First-principles data

Ti on Si's site near the interface of SiO2 on Si0.75Ge0.25(001) strained to Si, 4-coordinated site (all O) in amorphous SiO$_{2}$, 1.3 Å away from interface 1 by r2SCAN meta-GGA (remark: one site in one model; shallow levels aren't counted) → stable charge across the gap of Si0.75Ge0.25 0.00 e